Simulation summary

| Crystal | Space group | Method | Largest site-resolved magnetic moment [Bohr magnetons] | Magnetization [T] | Modulus of the electron spin polarization P(E_F) [%] | Lowest energy among non-FM spin configurations, referenced to FM [meV per magnetic atom] |
|---|---|---|---|---|---|---|
| TiMg₃O₄ | Pm-3m, no. 221 | r2SCAN meta-GGA | 1.19 | 0.00 | 0.00 | -48 |
| Fe₃As | Cmcm, no. 63 | r2SCAN meta-GGA | 2.88 | 1.79 | 16 | 19 |